{"compound": "trigonal PbZn3SSe3", "space_group": "P3m1", "method": "HSE06", "electron effective mass [m_e]": 0.82}
{"compound": "hexagonal Ga2Se3", "space_group": "P61", "system": "+0.5% (10-10) biaxial strain", "method": "GGA-PBEsol", "electron effective mass [m_e]": 0.12}
{"compound": "TlCu7O4", "space_group": "C2/m", "method": "AM05", "electron effective mass [m_e]": 0.20}
{"compound": "monoclinic C8H6N2S6", "space_group": "P21/c", "system": "P = 1.5 GPa", "method": "TASK", "electron effective mass [m_e]": 0.51}
{"compound": "α-NbO2", "space_group": "I41/a", "method": "r²SCAN+D3(BJ)", "electron effective mass [m_e]": 4.98, "lab value": "electron mass 13 m_e"}
{"compound": "fcc Ar", "space_group": "Fm-3m", "method": "rVV10", "electron effective mass [m_e]": 0.54, "lab value": "electron mass 0.45 m_e (solid, from Wannier series of methyl iodide impurity, impurity absorption spectra)"}
{"compound": "triclinic GaB4As3PSb", "space_group": "P1", "system": "P = 3 GPa", "method": "mTASK", "remark": "doubtful", "electron effective mass [m_e]": 0.29}
{"compound": "trigonal Sr2MgSe3", "space_group": "P-3m1", "method": "LDA", "electron effective mass [m_e]": 0.38}
{"compound": "Li2Ba2AsBi", "space_group": "P-6m2", "method": "HSE06", "remark": "doubtful", "electron effective mass [m_e]": 0.19}
{"compound": "monoclinic Pb2CaB2Se6", "space_group": "C2/m", "method": "N12", "electron effective mass [m_e]": 0.30}
{"compound": "rhombohedral In2Al5As4P3", "space_group": "R3m", "system": "P = 0.5 GPa", "method": "r²SCAN", "electron effective mass [m_e]": 0.35}
{"compound": "Ag2GeO3", "space_group": "Cc", "method": "GGA-PBEsol", "electron effective mass [m_e]": 0.52}